formula & space group & system & method & electronic DOS in a window of about ±0.2 eV centered on the Fermi energy [states/eV per atom] \\
\hline
B2 GaCo(110) & - & 16.3 Å film & LDA (VWN) & 0.599 \\
Hf3CN2 & P6322 & (10-10) surface, 9.4 Å film & PBEsol & 0.517 \\